First-principles data

According to HSE06, the (110) facet of tetragonal ordered Mg0.5Zn2.5Hf2 (space group P4/mmm) (film 9.1 angstroms in thickness) has a computed band gap of 0.00 eV.

At the HSE06 level, Ti substituting for Mg in rock-salt MgSe (space group Fm-3m) (1 in 16) shows a net spin moment of the cell of 2 μB and a largest spin moment on one atom of 1.582 μB.

According to HISS+SOC, rhombohedral Y2VIr3 (space group R-3m) has a density of states within about 0.4 eV of the Fermi level of 0.427 states/eV per atom.

According to MS0, a 2D form of tetragonal ThNAt (space group P4/nmm) (1L) has an ionization energy of 5.78 eV.

At the LDA level, TaNbCr2Mo8 (space group C2/m) shows a density of states within about 0.4 eV of the Fermi level of 0.618 states/eV per atom.

According to PET-OMat-S (machine-learned potential), the (001) facet of orthorhombic Y2Al (space group Pnma) (film 9.4 angstroms in thickness) has a surface energy of 1.15 J/m2.

At the r2SCAN+D3(BJ) level, a neutral V vacancy (next to 1 S and 5 Se) in Mo2V2S5Se3 (space group Pm) (24-atom cell) (remark: doubtful: the cell, or its vacuum, may be too small for this result) shows a mean outward shift of the defect site's first shell of neighbours of 0.145 Å and a largest shift of a host atom of 0.562 Å.

According to HSEsol, the (110) facet of tetragonal V5Cr4Ni (space group P4/mmm) (film 6.1 angstroms in thickness) has a work function of 4.99 eV.

According to r²SCAN, tetragonal ordered MgSe0.8Te0.2 (space group I-4m2) has a computed smallest direct gap of 2.696 eV.

At the MACE-MPA-0 (machine-learned potential) level, a neutral Zr interstitial in ZrNiSi (space group Imm2) (24-atom cell, from the pure elements) (remark: doubtful) shows a formation energy of 3.71 eV.

According to SG4, a neutral titanium-on-hafnium antisite defect in trigonal HfTiN (space group P3m1) (periodic cell with 27 atoms) has a density of states within about 0.4 eV of the Fermi level of 0.780 states/eV per atom.

At the v2-sregTM level, triclinic WAl5 (space group P-1) shows a density of states within about 0.4 eV of the Fermi level of 0.262 states/eV per atom.